| compound | case | theory | remark | surface energy σ [J/m²] |
|---|---|---|---|---|
| marcasite LiO$_2$ (001) | 3.9 Å thick film | DFT (PBEsol) | doubtful: it includes the strain energy of another functional's geometry | 0.36 |